compound, system, theory, remark, result
an O vacancy near the interface of Al2O3 on Al0.25Ga0.75N(0001), "1.1 Å into the amorphous Al2O3 from interface 2, the N face, (000-1), of Al0.25Ga0.75N against Al2O3, at a site bonded to 3 Al", HSE06, one site in one model; a metastable level; a nearby site is lower; a lower state of another sort isn't counted; the defect moves or rebonds away from this site; a lower structure may be missing; this method missed its lab check, "(+2/+1) charge transition level above the VBM of Al0.25Ga0.75N 1.93 eV; trap depth below the Al0.25Ga0.75N conduction band edge, +2/+1 transition 1.78 eV; (+2/+1) charge transition level above the a-Al2O3 VBM 2.87 eV; Ec − E(+2/+1), amorphous Al2O3 2.57 eV"
N vacancy near the interface of Si3N4 on the polar faces of Al0.25Ga0.75N, "3.7 Å into the amorphous Si3N4 from interface 2, the N face, (000-1), of Al0.25Ga0.75N against Si3N4, at a site bonded to 3 Si", HISS, one site in one model; includes a wider rearrangement of the stack; the carrier is trapped on other atoms nearby; the defect moves or rebonds away from this site; not converged with the cell's size; the same calculation in HSE06 missed its lab check, (+3/0) charge transition level above the VBM of Al0.25Ga0.75N 2.02 eV